Calculated properties

Σ9 (221)[1-10] symmetric tilt GB in fcc Cu with substitutional Sb, one Sb atom per 0.39 nm² of boundary, pulled along its normal at 0 K with the lateral lattice held, 80-site bicrystal 5.1 Å across at its narrowest with boundaries 12 Å apart, strain counted from the clean bicrystal's length
functional: r²SCAN
remark: not fully relaxed
largest void radius at 21% strain (measured to the nearest nucleus): 3.7 Å
largest lateral slip between neighbouring atoms at 21% strain: 2.6 Å

Σ9 (221)[1-10] symmetric tilt GB in fcc Au with substitutional Tl, one Tl atom per 0.51 nm² of boundary, pulled along its normal at 0 K with the lateral lattice held, 76-site bicrystal 5.8 Å across at its narrowest with boundaries 13 Å apart, strain counted from the clean bicrystal's length
functional: r²SCAN
remark: not fully relaxed
largest void radius at 18% strain (measured to the nearest nucleus): 3.6 Å
largest lateral slip between neighbouring atoms at 18% strain: 3.2 Å

(11-21)[1-100] symmetric tilt grain boundary in hcp Ru, pulled along its normal at 0 K with the lateral lattice held, 40-site bicrystal 4.7 Å across at its narrowest with boundaries 13 Å apart, 450 eV cutoff, strain counted from the clean bicrystal's length
functional: r²SCAN
remark: not fully relaxed
largest void radius at 15% strain (measured to the nearest nucleus): 2.6 Å
largest lateral slip between neighbouring atoms at 15% strain: 0.8 Å